Calculated properties

RPBE//r2SCAN+rVV10 gives the etch step (*Ge)2(*GeH)GeH + HF(g) + H2O(g) → (*Ge)2GeHF + *GeH2 + H2O(g) (HF breaking the Ge-Ge dimer bond, with H2O as the proton's relay) on (100) germanium with a 2×1 dimer reconstruction and every dimer atom singly H-terminated (simulation box with 1.28 nm² in-plane area) (remark: r2SCAN+rVV10 missed its lab check on barriers) an energy barrier from the adsorbed reactants to the transition state of 1.35 eV.
ωB97M-V/C-PCM//B3LYP-D4 gives the aqueous cleavage of the Si-O bond of Si(OSiH3)(CH3)2-OSiH3 (a cluster model of a low-k organosilicate) by H2PO4⁻ (3 further explicit waters, etchant at 1 mol/L, associative path) (remark: this method missed its lab check) a G_rel of the reactant complex (RC) at 25 °C, with the infinitely separated reactants set to zero of 32.3 kJ mol⁻¹, a free energy ΔG of the reaction intermediate referenced to infinitely separated reactants (adduct, 25 °C) of 77.6 kJ mol⁻¹, a Gibbs free energy of TS2 (Si–O bond cleavage with H transfer) relative to the separated reactants at 25 °C of 77.9 kJ mol⁻¹ and a Gibbs free energy of the product complex relative to the separated reactants at 25 °C of 22.1 kJ mol⁻¹.
rev-vdW-DF2 predicts that breakdown of Zn(C₂H₅)₂* into Zn(C₂H₅)* and C₂H₅* on an Mo(110) surface carrying a preadsorbed Br layer of 5.3 atoms per nm² (slab area 1.12 × 10⁻¹⁴ cm² per cell) (remark: the layer rearranges into a higher form than its reference, and a lower one may exist) has a Zn–C distance in the transition state, breaking bond of 2.42 Å, a magnitude of the imaginary frequency at the transition state in the rigid-slab approximation of 91 1/cm, a net charge on the adsorbate at the saddle point (Bader partitioning) of -0.33 e and a zero-point energy correction to the forward activation energy of -0.02 eV.
DFT-r2SCAN gives one impact of a neutral 25 eV Br atom on bare Si(100), with buckled dimers (p(2×2)) (incident along the normal, aimed at a point 0.1 Å from the highest Si atom, on a line that passes 0.10 Å from Si at the top and 1.82 Å from Si 1.4 Å below the top, slab at 0 K, at the moment of the greatest force on the projectile) (remark: not checked against measurements; one trajectory, not a mean) a potential energy U, with U = 0 for the slab at rest and the projectile infinitely far away of 4.33 eV.